Q: What does r2SCAN with HSE06 band edges give for Zr5Si3 on Si(001), with segregated Ti (remark: this method failed its lab check)?
A: The electron barrier height is 0.28 eV and the hole barrier height is 0.84 eV.

Q: What does r2SCAN+rVV10 with HSE06 band edges give for RuAl(110) on LiCl(001) (rock salt structure)?
A: The electron barrier height is 3.67 eV.